Within r2SCAN+rVV10, ZrO2 in the tetragonal P42/nmc structure with Er replacing 6.25% of the cations, charge-balanced by vacancies on 1.56% of the O sites (clamped to the polar phase's (001) plane at -2% biaxial strain, in its own lowest orientation, one quasi-random Zr30Er2O63 cell) is found to have a mass density of 6.406 g/cc and an effective infrared-active mode frequency of 252 cm^-1.
solid Al(C10H18N3)H2 (C10H18N3 has SMILES CN(C)Cc1ccc(CN(C)C)[n-]1) (molecular crystal, space group P21/c, 4 formula units per primitive cell) was studied in rev-vdW-DF2, where its ρ equals 1.140 g/cc and its unit cell dimension along the unique axis equals 8.791 Å.
Within r2SCAN+rVV10, tetragonal (P42/nmc) Hf0.5Zr0.5O2 with Sr on 3.12% of the cation sites and compensating vacancies on 1.56% of the O sites (clamped to the polar phase's (111) plane at +3% biaxial strain, in its own lowest orientation, one quasi-random Zr16Hf15SrO63 cell) (remark: the tetragonal cell is distorted, and is tetragonal only on average) is found to have a mass density of 7.881 g/cc and an effective infrared-active mode frequency of 272 cm^-1.
polar orthorhombic (Pca21) HfO2 with Ce on 12.5% of the cation sites ((111) film at +2% biaxial strain, one quasi-random Hf28Ce4O64 cell) was studied in r2SCAN+rVV10, where its mass density equals 9.773 g/cc and its effective infrared-active mode frequency equals 272 cm^-1.
Within r2SCAN+rVV10, (Mg, Zr)-codoped w-AlN with Mg on 8.33% and Zr on 8.33% of cation sites ((0001) film at +1% biaxial strain, one quasi-random Al40Mg4Zr4N48 cell) is found to have a mass density of 3.466 g/cc, an effective polar optical phonon frequency in the plane normal to c of 623 cm^-1 and an effective IR-active phonon frequency for E ∥ c of 529 cm^-1.
Within r2SCAN+rVV10, tetragonal (P42/nmc) HfO2 with Al on 12.5% of the cation sites and compensating vacancies on 3.12% of the O sites, with the dopants clustered on neighbouring sites (stress-free, Hf28Al4O62 cell) (remark: the tetragonal cell is distorted, and is tetragonal only on average) is found to have a mass density of 9.654 g/cc and an effective infrared-active mode frequency of 259 cm^-1.
Within r2SCAN+rVV10, (Ca, Si)-codoped w-Al0.67Sc0.33N with Ca on 4.17% and Si on 4.17% of cation sites (stress-free, one quasi-random Al28Sc16Si2Ca2N48 cell) is found to have a mass density of 3.372 g/cc, an effective polar optical phonon frequency in the plane normal to c of 595 cm^-1 and an effective IR-active phonon frequency for E ∥ c of 493 cm^-1.
Within r2SCAN+rVV10, tetragonal (P42/nmc) Hf0.5Zr0.5O2 with Mg on 3.12% of the cation sites and compensating vacancies on 1.56% of the O sites (clamped to the polar phase's (111) plane at +2% biaxial strain, in its own lowest orientation, one quasi-random Zr16Hf15MgO63 cell) (remark: the tetragonal cell is distorted, and is tetragonal only on average) is found to have a mass density of 7.950 g/cc and an effective infrared-active mode frequency of 266 cm^-1.
Hf0.5Zr0.5O2:Ca (Pca2₁, 3.12% cation-site substitution, 1.56% of O sites vacant for charge balance) ((111) film at +1% biaxial strain, one quasi-random Zr16Hf15CaO63 cell) was studied in r2SCAN+rVV10, where its mass density equals 7.898 g/cc and its effective infrared-active mode frequency equals 294 cm^-1.
polar orthorhombic (Pca21) ZrO2 with Al on 6.25% of the cation sites and compensating vacancies on 1.56% of the O sites ((111) film at 0% biaxial strain, one quasi-random Zr30Al2O63 cell) was studied in r2SCAN+rVV10, where its mass density equals 5.869 g/cc and its effective infrared-active mode frequency equals 275 cm^-1.
Within rev-vdW-DF2, solid-phase SiI4 (molecular crystal, space group Pa-3, 8 formula units per primitive cell) is found to have a ρ of 4.310 g/cc, a lattice constant of 11.819 Å and a lowest optic mode frequency at the Brillouin-zone centre of 19 cm^-1.
ZrO2 in the tetragonal P42/nmc structure with Gd replacing 6.25% of the cations, charge-balanced by vacancies on 1.56% of the O sites (clamped to the polar phase's (111) plane at +2% biaxial strain, in its own lowest orientation, one quasi-random Zr30Gd2O63 cell) was studied in r2SCAN+rVV10 (remark: the tetragonal cell is distorted, and is tetragonal only on average), where its mass density equals 6.084 g/cc and its effective infrared-active mode frequency equals 197 cm^-1.